Calculated properties

| Compound | Symmetry | Case | Theory | Remark | Result |
|---|---|---|---|---|---|
| GaAl3In4Se4Te4 | - | 2D form | WC | doubtful: it includes the strain energy of another functional's geometry | formation energy -0.40 eV per atom |
| ZnGaInO4 | R3m | neutral Zn_Ga, 28-atom cell | PBEsol | doubtful: the moment doesn't fit the electron count, so bands are partly filled on this k-mesh | net magnetic moment of the simulation cell (spin only) 0.809 μ_B; maximum local spin moment 0.103 μ_B |
| zinc-blende SiGe | F-43m | (110) surface, 7.9 Å film, hydrogen-capped | HSE06 | - | conduction band minimum below the vacuum level 3.09 eV |
| TaWMo | Amm2 | (010) surface, 4.5 Å film | WC | doubtful | electronic density of states near the Fermi level (within about 0.2 eV) 1.226 states/eV per atom |
| NbWTe4 | Pmn21 | sheet, 4 layers | LDA | - | energy of cleavage 0.44 J/m2 |
| Zn3S2Se | Imm2 | - | optB88-vdW | - | calculated energy band gap 1.65 eV |
| TiSi | Cmmm | (100) surface, 7.2 Å film | rVV10 | doubtful: it includes the strain energy of another functional's geometry | surface energy γ 1.66 J/m2 |
| Zr2CN | P4/mmm | - | PBE | - | cell length a 3.292 Å; c-axis lattice parameter 4.648 Å |
| SnGeSeTe | R3m | (11-20) surface, 8.5 Å film | PBE | - | conduction band minimum below the vacuum level 4.02 eV |
| NbTaLi2O6 | Fm-3m | - | PBEsol | - | formation energy -2.58 eV per atom |
| PbO | Pmn21 | 2D form, 1 layer | rev-vdW-DF2 | - | average distance from each atom to its closest neighbor 2.242 Å; height difference Δz between the highest and lowest atoms 2.788 Å; cell length a 3.520 Å |
| GaIn2 | I4/mmm | - | r²SCAN+D3(BJ) | - | electronic density of states near the Fermi level (within about 0.2 eV) 0.372 states/eV per atom; average Fermi velocity 12.12 10⁵ m/s |
| Al3BN4 | - | 2D form | LDA | doubtful: the cell and its end members may not have kept one structure | mixing enthalpy ΔH_mix with respect to BN and AlN in the same 2D structure 188.3 meV per atom |
| MnP-type IrSi | Pnma | (100) surface, 11.1 Å film | LDA | - | electronic density of states near the Fermi level (within about 0.2 eV) 0.628 states/eV per atom |
| BeSnAs2 | R3m | (11-20) surface, 4.0 Å film | BLYP+D3(BJ) | - | calculated direct band gap 1.144 eV |
| ordered WSe0.25S1.75 | R3m | - | PET-MAD-S 1.6+D3(BJ) (machine-learned potential) | - | formation energy -0.97 eV per atom |
| MoNbS4 | Pmma | Ta_Nb, 1 in 4 | PBE+D3(BJ) | - | cell length a 11.88 Å; unit cell dimension b 3.231 Å; c-axis lattice parameter 5.603 Å; average distance from the dopant site to its 6 nearest neighbors 2.444 Å; relative change in mean atomic volume 0.230 % |
| SnSb | P4/mmm | (100) surface, 9.3 Å film | PBE | doubtful | electronic density of states near the Fermi level (within about 0.2 eV) 0.467 states/eV per atom |
| WSSe | Pm | sheet, 2 layers | optB86b-vdW | doubtful | ionization potential (IP) 5.17 eV |
| ordered Ta0.5Nb0.5P | Pmm2 | - | PET-OMAD-S (machine-learned potential) | - | isotropic shear modulus μ (Hill approximation) 100.6 GPa; Young's modulus (Voigt–Reuss–Hill average) 256.4 GPa |
| Ag | - | (0001) slab, about 12 Å thick | BLYP | - | electron work function 4.10 eV |
| B2 AlSc | - | (110) surface, 7.1 Å film | r2SCAN | - | electronic density of states near the Fermi level (within about 0.2 eV) 0.908 states/eV per atom |
| NaGa4 | - | (100) film, about 8 Å thick | PBEsol | - | cell length a 4.212 Å; unit cell dimension b 11.22 Å; average distance from each atom to its closest neighbor 2.690 Å; height difference Δz between the highest and lowest atoms 6.660 Å |
| TiWS2Se2 | - | sheet | PBE | - | electronic density of states near the Fermi level (within about 0.4 eV) 0.466 states/eV per atom |